DFT results

formula	theory	remark	result
single Sn adatom on the Cu(100) surface	GGA-PBEsol	the same calculation in r2SCAN+rVV10 missed its lab check on barriers	ΔE_hop, easy direction 0.495 eV; activation energy for adatom exchange with a surface atom 0.858 eV
S/W2N(001) (single adatom, clean surface, tetragonal β-Mo2N structure type)	RPBE	the same calculation in r2SCAN+rVV10 missed its lab check on barriers; the surface is metastable, as it has a lower form	ΔE_hop, easy direction 1.140 eV; E_a for hopping along the second-fastest diffusion direction 1.438 eV
isolated H adatom on a 1T-SnS2 monolayer	HSE06//r²SCAN+rVV10	the same calculation in r2SCAN+rVV10 missed its lab check on barriers; the program warned about an electronic state; may depend on the cell and k-mesh	ΔE_hop, easy direction 0.440 eV
single Hf adatom on the Nb(110) surface	GGA-PBEsol	the same calculation in r2SCAN+rVV10 missed its lab check on barriers	ΔE_hop, easy direction 0.263 eV
isolated Cu adatom on a 1T-ZrS2 monolayer	HSE06//r²SCAN+rVV10	the same calculation in r2SCAN+rVV10 missed its lab check on barriers; the program warned about an electronic state; may depend on the cell and k-mesh	ΔE_hop, easy direction 0.433 eV
single Ru atom adsorbed on the Au(111) surface at a biaxial tensile strain of 1.5%	RPBE	not checked against measurements	ΔE_hop, easy direction 0.088 eV; activation energy for adatom exchange with a surface atom 0.376 eV
one Si atom adsorbed on the (0001) face of Ru whose fcc hollows are saturated with H	RPBE	the same calculation in r2SCAN+rVV10 missed its lab check on barriers	ΔE_hop, easy direction 0.707 eV
isolated Al adatom on a 1T-PtSe2 monolayer	rev-vdW-DF2	the same calculation in r2SCAN+rVV10 missed its lab check on barriers	ΔE_hop, easy direction 0.297 eV
a single Al adatom on Al(111) with Mn in a quarter of its top layer	r²SCAN+rVV10	not checked against measurements; the adatom is metastable, as it's lower once it enters or rearranges the surface; the adatom is partly embedded, or the surface buckles under it; the added element's arrangement is assumed	ΔE_hop, easy direction 0.094 eV; activation energy for adatom exchange with a surface atom 0.461 eV
single sodium adatom on the germanium (100)-(2×1) surface with one hydrogen atom bonded to every dimer atom	GGA-PBEsol	the same calculation in r2SCAN+rVV10 missed its lab check on barriers; it lies within the top layers, so is no ordinary adatom	ΔE_hop, easy direction 0.045 eV; E_a for hopping along the second-fastest diffusion direction 0.318 eV
N monomer on bare InP(110)	GGA-PBEsol	the same calculation in r2SCAN+rVV10 missed its lab check on barriers; the adatom is metastable, as it's lower once it enters or rearranges the surface; it may sink or react before it hops	ΔE_hop, easy direction 1.228 eV
single Zn adatom on the Ag(111) surface	RPBE	the same calculation in r2SCAN+rVV10 missed its lab check on barriers	ΔE_hop, easy direction 0.038 eV